1. perovskite BaTiO3:Bi,Na (1 Bi_Ba + 1 Na_Ba per 8 f.u.), lowest arrangement found, stress-free, space group Cm: r2SCAN+rVV10 (remark: not checked against measurements; functionals give different space groups) effective coordination number (ECoN) of Bi 5.2, largest deviation of Bi from its ideal lattice site 0.68 angstrom, average Na–ligand bond length 2.625 angstrom, shortest Na bond length 2.500 angstrom, effective coordination number (ECoN) of Na 7.6, largest deviation of Na from its ideal lattice site 0.56 angstrom
2. SiHCl3* → SiHCl2* + Cl* step on Si-terminated CoSi2(111) at an N,N'-diisopropylacetamidinate (iPr-amd) precoverage of 1.3 nm⁻², 1.49 nm² cell, iPr-amd: N,N'-diisopropylacetamidinate: RPBE//rev-vdW-DF2 (remark: not checked against measurements) reaction energy relative to isolated adsorbed species, without coadsorbate interactions 0.19 eV
3. gaseous CH2CHNCCH2, 10 Pa in 100 Pa of N2: unimolecular rate theory on r2SCAN-D4//PBE0-D3(BJ) (remark: the same calculation in ωB97M-V missed its lab check on main-group rates; faster routes may be missing) log10 of an upper bound on the summed rates of all one-step unimolecular decomposition channels in s⁻¹ at 100 °C -18.3, log10 of an upper bound on the summed rates of all one-step unimolecular decomposition channels in s⁻¹ at 200 °C -10.7, log10 of an upper bound on the summed rates of all one-step unimolecular decomposition channels in s⁻¹ at 300 °C -6.0, log10 of an upper bound on the summed rates of all one-step unimolecular decomposition channels in s⁻¹ at 400 °C -2.9, temperature where the upper bound to the summed rate of one-step unimolecular decomposition pathways equals 0.01 s⁻¹ 435 °C
4. a shorted capacitor of wurtzite Al0.67Sc0.33N (0001) between Mo(110) electrodes, 8 cation planes thick, ordered alloy with zigzag chains of the rarer cation, bcc Mo strained to fit the film, abrupt single-domain model, with Ta in place of the metal of the electrode's first plane at its top interface, at the bottom electrode: RPBE on r2SCAN+rVV10 geometries (remark: the same calculation in r2SCAN+rVV10 missed its lab check; includes any change in the interface's bonding) Φ_n(P away from electrode) − Φ_n(P toward electrode) -0.40 eV
5. gaseous 1,3-C4H6, name: 1,3-butadiene: binary-encounter-Bethe (BEB) theory on G0W0 levels//ωB97X-D3(BJ) (remark: not checked against measurements) total ionisation cross section σ_ion for 70 eV electrons 10.3 Å², total ionisation cross section σ_ion for 100 eV electrons 9.99 Å², total ionisation cross section σ_ion for 200 eV electrons 7.84 Å², total ionisation cross section σ_ion for 500 eV electrons 4.55 Å², total ionisation cross section σ_ion for 1000 eV electrons 2.75 Å²
6. P substituting for Sc at the coincidence interface of Al3Sc(111) with Ru(0001), one solute atom per 0.87 nm², matched at 3:13 surface cells, rotated by 16.1°, Ru strained by 2.7% and 2.7%: RPBE (remark: the same calculation in r2SCAN missed its lab check; an idealized interface, with no sites tried inside the Ru; the conductor would break within itself first) Δ(2γ_int) per solute atom in the Rice-Wang model, solute on the Ru fracture surface (negative = embrittling) -0.57 eV
7. Sn-O bond scission by aqueous HF2⁻ in SnF3-OSi(OH)3 (a model cluster for Sn silicate), 3 further explicit waters, etchant at 1 mol/L, a path on which the metal first binds the new group: ωB97M-V/C-PCM//B3LYP-D4 (remark: this method missed its lab check; includes the metal's uptake of water; the metal may hold too few waters; forms with a further bridge, which can be much lower, were left out) reactant-complex free energy at 25 °C, referenced to the free reactants -148.3 kJ mol⁻¹, G(TS1) − G(separated reactants) for Sn–F formation at 25 °C -102.9 kJ mol⁻¹, ΔG(INT1) at 25 °C relative to separated reactants (scissile bond intact, incoming non-water ligand coordinated to the metal) -167.0 kJ mol⁻¹, G(TS2) − G(separated reactants) for the Sn–F bond-forming and H-transfer step at 25 °C -108.9 kJ mol⁻¹, Gibbs free energy of the second intermediate (bond intact, new non-water ligand on the metal) relative to the separated reactants at 25 °C -167.4 kJ mol⁻¹, free energy of the third transition state (2 hydrogen transfers) relative to the isolated reactants at 25 °C -173.7 kJ mol⁻¹
8. Si(111), with one Cl on each top Si atom, C atom (in CH3; bonded to 3 H, and to Si of the surface) of reacted AlMe2(OiPr) (split into C4H10AlClO (with Cl from the slab, with no bond to the surface) and CH3 (on Si)), coverage 0.87 per nm²: r2SCAN on r2SCAN+rVV10 geometries (remark: other products may be lower) Q_Bader of C (ground state) -0.82 e, Bader charge of C with the core hole (hole charge included) -1.45 e, number of electrons gained by the adsorbate on core-hole formation from Bader analysis, which overestimates the charge transfer 0.31
9. Sn-alloyed polar Pca2₁ Hf0.5Zr0.5O2 with Sn on 6.25% of cation sites, (111) film at -2% biaxial strain, one quasi-random Hf15Zr15Sn2O64 cell, uniform polarization reversal with oxygen crossing the cation planes, through Pbcm: DFT-r2SCAN (remark: the same calculation in r2SCAN+rVV10 missed its lab check; real films switch at far lower fields) homogeneous-switching coercive field from the path's steepest slope, forward 15.1 MV/cm, intrinsic coercive field for backward switching, from the steepest slope of the energy path 15.2 MV/cm
10. the reactant complex of the gas-phase ligand exchange Ru(CH3)Cp(CO)2 + Zn(C2H5)2 → Ru(C2H5)Cp(CO)2 + Zn(C2H5)(CH3), singlet: ωB97X-D3(BJ) molar entropy at 298 K and 1 bar referenced to the isolated reactants -184.7 J/(mol K), sum of Hirshfeld charges on the atoms of the first reactant 0.13 e
11. NiAl (nickel monoaluminide) (Pm-3m, no. 221), Bi solute, rich limits set by the pure elements or spontaneous vacancies, ignoring other compounds: optB86b-vdW on r2SCAN geometries (remark: the same calculation in r2SCAN missed its lab check; this route is in doubt) equilibrium E_a for Al-vacancy-assisted diffusion from the ground-state site, Ni-rich 2.16 eV, activation energy for Al-vacancy-mediated diffusion at equilibrium under Al-rich conditions, referenced to the most stable site 3.22 eV
12. gaseous Te(NEt2), name: (diethylamido)tellurium: ωB97M-V//ωB97X-D3(BJ) (remark: not checked against measurements) adiabatic electron affinity 1.66 eV
13. SrF2 (strontium fluoride) (Fm-3m, no. 225), cleavage along the (211) plane, fluorite-type structure: DFT-r2SCAN (remark: this method missed its lab check; the clean faces are a reconstruction, which may need heat to form; leaves out plastic flow and lattice trapping) ideally brittle (Griffith) mode I toughness, minimised over crack front orientation 0.366 MPa m^0.5, mode I critical stress intensity factor from the Griffith criterion, maximized over crack-front directions 0.368 MPa m^0.5
14. a-HfO2-coated WSe2 monolayer, W atom (bonded to 1 H at 2.05 Å and 5 Se at 2.50 to 2.53 Å; bonded to the added H; 3.1 Å into the monolayer WSe2 from the other interface) at a Se vacancy with added 2 H (charge +2; 1.3 Å into the monolayer WSe2 from the interface) in a stack: HSE06 on HSE06+D3(BJ) geometries (remark: one small model of the interface) W IAO charge (ground state) 0.37 e
15. HfN (Fm-3m), free-standing 2.93 nm thick (100) film, 13 atomic layers: RPBE on rescaled r2SCAN geometries (remark: this method missed its lab check on elements' work functions) WF 2.12 eV
16. substitutional Pt on the Si sublattice with added H, close to the interface of SiO2 on Si(001) (model 3), 3.4 Å into the Si from interface 1: DFT-HSE06 (remark: one site in one model; the passivant doesn't stay bonded at the defect; not checked against measurements) energy released on binding a free H atom, with the defect in charge state 0 both before and after 2.13 eV